DFT results

HSEsol+SOC gives HfTiNS (P63mc) an atomic volume of 12.9 Å³/atom.

r2SCAN gives C₂Pb₅Si (#160) an atomic volume of 25.7 Å³/atom.

r2SCAN gives AlVO4 (F-43m) an atomic volume of 21.0 Å³/atom.

r2SCAN gives BrClH₂K₄ (#10) (+1.5% (001) biaxial strain) an atomic volume of 29.0 Å³/atom.

LDA gives Cl₃I₃In₂KY (#1) (remark: doubtful: it relaxed to a cell whose proportions differ from the given one's by over 8%) an atomic volume of 34.0 Å³/atom.

CHGNet 0.3.0 (machine-learned potential) predicts that Mg3ZnSe4 (Amm2) (-2% biaxial strain in the (010) plane) has an atomic volume of 27.0 Å³/atom.

optB86b-vdW gives AgAlS₄Si (#82) an atomic volume of 21.7 Å³/atom.

GAM predicts that Pd4Zn2GaSn (P4/mmm) has an atomic volume of 15.8 Å³/atom.